Simulation summary

## S at the Σ5 (210)[001] symmetric tilt grain boundary in fcc Cu, substituting for Cu, 7.0 solute atoms per nm²
r2SCAN results
remark: the solute changed the boundary's structure
d_min(S-Cu): 2.25 angstrom
q_Bader(S solute): -0.81 e
GB expansion along the plane normal, referenced to the clean GB: 0.25 angstrom